Simulation summary

With PBEsol on HSE06 geometries, we obtain for substitutional F on the C site adjacent to C on the Si site in 4H-silicon carbide (4H polytype, charge +2, spin 1/2, on the hexagonal site of Si and the quasi-cubic site of C, about Cs symmetry, nucleus: C with 1 C at 1.57 Å and 3 Si at 1.92 to 1.97 Å, 1.57 Å from the atom with the most spin) an isotropic ¹³C hyperfine coupling a of -14.4 MHz, an axial ¹³C hyperfine coupling b (A∥ = a + 2b) of -1.17 MHz and a net spin on the atom (in its Voronoi cell) of 0.017 electrons.